- tetragonal SrTiO₃ in I4/mcm, Au_Ti defect, charge +1, atom: Au with 6 O at 1.98 Å, part of the defect: PBEsol ΔSCF on r2SCAN geometries (remark: such values missed their lab check, which had only other elements; the frozen core may make Au's shifts too large) Au 4f core-level shift with respect to Au_Ti in the -3 charge state 3.95 eV